We ran CCSD(T)//ωB97X-D3(BJ) on gaseous SiHClBrI (name: bromochloroiodosilane) and found that its first vertical ionization energy is 10.05 eV and its adiabatic ionisation potential (AIP) is 9.79 eV.

When the etch step (*Si)2(*SiH)SiBr + HF(g) → (*Si)2SiBrF + *SiH2 (HF breaking the Si-Si dimer bond) on (2×1)-reconstructed Si(100) surface with each dimer atom capped by a single H (cell area 1.18 nm²) is calculated with r2SCAN+rVV10, the length of the newly formed Si–F bond in the product is 1.61 angstrom and the length of the newly formed Si–H bond in the product is 1.48 angstrom.

When interstitial H next to interstitial H in beta-Si3N4 [P63/m] (in its lowest form at each charge) is calculated with HSE06 hybrid DFT (remark: the pair may not be bound; not checked against measurements), the CTL (0/-2) referenced to the valence band edge, cell volume changed hydrostatically by -1.5% is 5.118 eV, the CTL (0/-2) referenced to the valence band edge, cell volume changed hydrostatically by +1.5% is 4.953 eV, the ε(0/-2) − E_VBM at -2% biaxial (001) strain is 5.242 eV, the ε(0/-2) − E_VBM at +2% biaxial (001) strain is 4.786 eV, the ε(0/-2) − E_VBM for the lowest-energy orientation under [100] uniaxial stress at -1% strain is 5.045 eV and the ε(0/-2) − E_VBM for the lowest-energy orientation under [100] uniaxial stress at +1% strain is 4.988 eV.

When gaseous InMe(OAc) (name: (acetato)(methyl)indium) is calculated with ωB97X-D3(BJ), the In(center)–C(ligand) distance is 2.182 angstrom, the In(center)–O(ligand) distance is 2.254 angstrom, the θ(C–In–O) is 107 degrees and the bond angle ∠(O–In–O) is 58 degrees.

When a C atom (bonded to 2 H, N and C) of gaseous 2-dimethylaminoethanol (Hdmae) (isolated molecule) is calculated with r2SCAN on r2SCAN+rVV10 geometries, the Bader charge on C in the ground state is 0.38 e and the Bader charge on core-ionised C, counting the hole's positive charge is -0.75 e.

When the gas-phase ion-pair formation e⁻ + Mo(SiMe3)F5 → MoF5⁻ + SiMe3⁺ + e⁻ is calculated with r2SCAN-D4//ωB97X-D3(BJ) (remark: not checked against measurements; the neutral has a lower form), the thermochemical threshold at 0 K is 4.94 eV.

We ran r2SCAN ΔSCF on HSE06 geometries on an O atom (bonded to 1 H at 0.98 Å and 2 Si at 1.77 to 1.78 Å; bonded to the added H; 5.8 Å into the amorphous SiO2 from the interface) at interstitial H (charge +1; 5.7 Å into the amorphous SiO2 from the interface) in a stack of a-HfO2 on a-SiO2 (remark: atoms' shifts narrowly missed their lab check; one small model of the interface; includes this model's interface dipole) and found that its O 1s core-level shift with respect to the mean binding energy in the interior of a-HfO2 without the defect is 5.40 eV.

When an isolated pair of neutral Ru and Pd atoms (lowest electronic state found, spin-unrestricted) is calculated with scalar-relativistic r2SCAN, the mean-square total spin ⟨S²⟩ at a distance of 1.4 Å is 2.01, the mean-square total spin ⟨S²⟩ at a distance of 1.5 Å is 2.02, the mean-square total spin ⟨S²⟩ at a distance of 1.6 Å is 2.01, the mean-square total spin ⟨S²⟩ at a distance of 1.8 Å is 6.03, the mean-square total spin ⟨S²⟩ at a distance of 2 Å is 6.06 and the mean-square total spin ⟨S²⟩ at a distance of 2.2 Å is 6.10.

We ran r2SCAN meta-GGA on an O atom (bonded to 2 In and 1 Ga; 3.97 Å from the defect) at interstitial H (charge -1; as a hydroxyl; nearest metals Zn at 2.5 Å, Ga at 2.6 Å, In at 2.8 Å, In at 2.9 Å and In at 3.0 Å) in amorphous In-Ga-Zn-O (In:Ga:Zn = 2:3:1) (remark: such values missed their lab check; a learned potential made the glass; metals trap two of the electrons, and in HSE06 such forms are almost never as stable as charge +1; includes a lasting rearrangement of the glass; the sign means little, as η is near 1) and found that its electric quadrupole coupling constant C_Q of the O-17 nucleus is -3.73 MHz and its electric field gradient asymmetry parameter is 0.91.

We ran r2SCAN+rVV10//rev-vdW-DF2 on the Si-transfer step from adsorbed SiCH3 to the W(110) surface, SiCH3* → CH3* + Si* (remark: the same calculation in rev-vdW-DF2 missed its lab check) and found that its transition-state energy relative to the adsorbed reactant is 1.29 eV.

We ran r2SCAN meta-GGA on vanadium (V, which isn't a vacancy) on Si's site next to interstitial H in 4H-SiC [P63mc] (4H polytype, charge +1, C1 but nearly Cs symmetry, local vibrational mode: the highest of 2, mainly a stretch of C-H) (remark: rough, as the stretch pulls hard on its neighbours) and found that its Δω_harm (H→D at the defect) is -830.9 1/cm, its harmonic frequency ratio r = ω(H)/ω(D) for deuterium substitution of the defect's hydrogen is 1.372 and its Δν_harm (¹²C→¹³C, one C at 1.09 Å from defect H) is -7.1 1/cm.

We ran r2SCAN+rVV10 on Cr_ad on free-standing ML 2H-MoS2 (remark: not checked against measurements) and found that its uncharged-defect formation energy (μ_Cr from bulk bcc Cr) is 2.36 eV.

We ran transition-state theory on r2SCAN+rVV10 on the reaction [C2H5O]* + MoO2Cl2 → Cl* + [C2H5O]MoO2Cl at a full inhibitor layer of ethanol (bound by EtOH → C2H5O* + ½ H2; 5.7 per nm²) on bare Ru(0001) (1.57 nm² cell, gas at 10 Pa) (remark: not checked against measurements; a higher saddle may lie on the way; a lower path may exist; from a constrained structure, not a true saddle; the adsorbed precursor is ionized, so this holds only at about one per cell; the top may be a constrained point on the way into the layer; with estimated vibrations) and found that its Arrhenius activation energy referenced to the adsorbed state at 400 °C is 0.46 eV, its log10(ν / s⁻¹) of the reaction out of the adsorbed state at 400 °C is 12.2 and its log k (base 10, k in s⁻¹) for the surface reaction from the adsorbed state at 400 °C is 8.8.

When single Rh atom on suspended single-layer GaSe with one V_Se in the top face (at the site where it settles coming from above, 63 atoms per repeat unit of the sheet) is calculated with HSE06+rVV10 on r2SCAN+rVV10 geometries, the ε_HOMO relative to E_vac on the atom's side is -6.11 eV and the bottom empty electronic level, measured from the vacuum level on the side where the atom sits is -4.97 eV.

When a short-circuited thin-film capacitor of (001)-oriented P4mm PbTiO3 contacted by the SrO planes of two SrRuO3(001) electrodes (21 cation planes with TiO2 outermost, SrRuO3 (Pm-3m perovskite) strained to the film's in-plane cell, sharp-interface monodomain model) is calculated with r2SCAN+rVV10 (remark: not checked against measurements; sensitive to spin; carriers spilled into the film in r2SCAN+rVV10, so barriers and fields reflect a pinned band edge, not the interface), the electric displacement D at the film center is 50.6 μC/cm².

When the recoil ejection of Cu from the surface of Cu(110) without adsorbates (kick 25° from the outward normal at a random open azimuth to the Cu atom, which has 7 Cu-Cu bonds to the surface and is outermost, 0.72 nm² cell at 0 K) is calculated with r2SCAN meta-GGA (remark: this method missed its lab check on differences between elements' cohesive energies), the unrelaxed binding energy of Cu (cost of removal as a neutral atom, all atoms fixed) is 4.24 eV.

We ran rev-vdW-DF2 on Ni(CO)4* → Ni(CO)3* + CO* on Al/Ni-terminated NiAl(110) with 22.4 Ni/nm² preadsorbed (supercell area of 0.94 nm²) and found that its stretched Ni-C bond length in the TS geometry (bond breaking) is 2.62 angstrom, its modulus of the imaginary harmonic frequency of the transition structure on a rigid slab is 126 1/cm, its net atomic Bader charges summed over the adsorbate in the transition state is -1.12 e and its ZPVE correction to the forward barrier height is -0.02 eV.

We ran r2SCAN+rVV10 on AlMe2Cl adsorbed on InP(100)-(2×2), ending in P dimers with one H each (coverage 0.72 × 10¹⁴ cm⁻², molecular state) (remark: not checked against measurements; at best metastable, as a reacted form is lower in r2SCAN+rVV10) and found that its adsorption energy relative to half a free dimethylaluminum chloride molecule, [AlMe2Cl]2 is -0.69 eV.

We ran ωB97X-D3(BJ) on gaseous Pt(PF3) (name: (trifluorophosphine)platinum) and found that its net Hirshfeld charge on the Pt atom is -0.01 e and its net Hirshfeld charge of the PF3 fragment is 0.01 e.

When monolayer InSe on a polar monolayer of α-In2Se3-type Ga2Te3 (1×1 on 1×1 cells, the polar layer strained to fit, the polar layer's dipole towards InSe, which lies on its fourfold side) is calculated with r2SCAN+rVV10 (remark: not checked against measurements; rough, as the gap is nearly or fully closed), the binding energy per area between adjacent layers is 15.27 meV/Å^2, the spacing of the atomic planes bounding the van der Waals gap is 3.320 angstrom, the electrostatic potential step ΔV (upper minus lower vacuum) is 0.838 V and the interlayer electron transfer (polar layer → InSe) is 2.30 ×10¹² cm⁻².

We ran r2SCAN-D4//PBE0-D3(BJ) on the gas-phase reaction Zr(iBu)4 → ZrH(iBu)3 + Me2C=CH2 (remark: not checked against measurements) and found that its enthalpy change of the reaction at 298 K is 101.9 kJ/mol.

When an ordered monolayer of the phosphonic acid C18H39O3P (R-PO(OH)2 → RPO3H* + ½ H2, R = octadecyl) on clean Ag(111) single-crystal surface (grafting density 3.97 molecules/nm², 2 per simulation cell) is calculated with rev-vdW-DF2 (remark: this kind of calculation missed its lab check; such changes were mostly too negative), the change in work function after coating (Δφ) is -0.61 eV.

We ran r2SCAN meta-GGA on the (21-32) twin boundary in hcp Hf (remark: not checked against measurements; may depend on the cell's size; the boundary is a wide layer) and found that its work of separation per unit area is 3.21 J m⁻².

We ran LAK on r2SCAN geometries on an O atom (bonded to 2 In and 1 Zn; 3.01 Å from the defect) at an O vacancy holding one H (charge +1; as H on metal; the missing O was bonded to 3 In and 1 Zn; nearest metals Zn at 1.8 Å, In at 2.2 Å, In at 2.4 Å, In at 2.6 Å and In at 3.2 Å) in amorphous In-Ga-Zn-O (In:Ga:Zn = 2:1:2) (remark: such values missed their lab check; a learned potential made the glass) and found that its electric quadrupole coupling constant C_Q of the O-17 nucleus is 3.81 MHz.